Computed values

PdPb₄ (Ccce)
functional: DFT-r2SCAN
remark: doubtful
density of states N(E) averaged over approximately E_F ± 0.2 eV: 0.383 states/eV per atom

TaRu₃ (Pm-3m), with the lattice vectors of VRu₃
functional: r2SCAN+SOC
density of states N(E) averaged over approximately E_F ± 0.2 eV: 0.937 states/eV per atom
mean magnitude of the group velocity on the Fermi surface: 5.558 10⁵ m/s